Computed values

the second intermediate in the aqueous oxidation of the Ga-P bond of Ga(OH)2(H2O)-PH2 (a cluster model of GaP) by H2O2 with H3O⁺, 3 further explicit waters, etchant at 1 mol/L, its parts already together, multistep oxidation; at this point: with the bond whole and a new group other than water on the metal | ωB97M-V/SMD//B3LYP-D4 | Wiberg bond index of the Ga–P bond to the leaving group: 0.51 | net atomic charge of the gallium centre from intrinsic atomic orbitals: 1.16 e | IAO charge on the leaving P: 0.27 e
the first transition state in the aqueous cleavage of the Ga-P bond of Ga(OH)2(H2O)-PH2 (a cluster model of GaP) by HF, 3 further explicit waters, etchant at 1 mol/L, direct path with no adduct; at this point: H transfer | ωB97M-V/SMD//B3LYP-D4 | Wiberg bond index of the Ga–P bond to the leaving group: 0.77 | net atomic charge of the gallium centre from intrinsic atomic orbitals: 1.19 e | IAO charge on the leaving P: 0.02 e